Simulation summary

PBEsol predicts that diffusion of the pair of substitutional Co and a vacancy on Cu sites along the (112)[1-10] symmetric tilt grain boundary in θ-CuAl2 (remark: not checked against measurements) has an E_segr vs the same defect in bulk CuAl2 (<0 = bound) of -1.19 eV.